{"formula": "PbSi9", "sg": "I-4", "case": "+3.6% shear strain between [110] and [001]", "xc": "GLLB-SC", "directional harmonic mean hole mass ⟨1/mh*⟩⁻¹ [m_e]": 0.239}
{"formula": "WMoS₂Te₂", "sg": "Cm, monoclinic", "xc": "rev-vdW-DF2", "directional harmonic mean hole mass ⟨1/mh*⟩⁻¹ [m_e]": 1.462}
{"formula": "CdMg₅Te₆", "sg": "C2, monoclinic", "case": "under uniaxial strain of +2% in the [010] direction, other dimensions fixed", "xc": "LDA", "directional harmonic mean hole mass ⟨1/mh*⟩⁻¹ [m_e]": 0.571, "energy relative to the unstrained structure [meV per atom]": 2.489, "applied uniaxial stress (σ > 0 for tension) [GPa]": 1.515}
{"formula": "Ba2TiSnO6", "sg": "Pmm2", "xc": "PBE", "remark": "doubtful", "directional harmonic mean hole mass ⟨1/mh*⟩⁻¹ [m_e]": 1.136}
{"formula": "TiWO₅", "sg": "I4mm, tetragonal", "xc": "SCAN", "remark": "doubtful", "directional harmonic mean hole mass ⟨1/mh*⟩⁻¹ [m_e]": 1.449}
{"formula": "InGa₃Se₂S₂", "sg": "P3m1, trigonal", "xc": "LDA+SOC", "directional harmonic mean hole mass ⟨1/mh*⟩⁻¹ [m_e]": 0.226}
{"formula": "CdSn₃O₄", "sg": "P4mm, tetragonal", "xc": "r2SCAN+rVV10", "directional harmonic mean hole mass ⟨1/mh*⟩⁻¹ [m_e]": 0.856}
{"formula": "In₂GaP₃", "sg": "Cmc2₁, orthorhombic", "xc": "PBE", "directional harmonic mean hole mass ⟨1/mh*⟩⁻¹ [m_e]": 0.168}